Computed values

| Crystal | Space group | Functional | Electron DOS effective mass [m0] | Effective density of states at the conduction band edge at 300 K [cm^-3] | gap to the next-higher conduction band [eV] | Effective mass of a hole (m*h) [m0] | mh* (DOS) [m0] | Effective valence band density of states (300 K) [cm^-3] |
|---|---|---|---|---|---|---|---|---|
| ScVRh2Sb2 | Pmn21 | r2SCAN meta-GGA | 2.4 | 9.2e+19 | 0.00 | 1.0 | 2.2 | 8e+19 |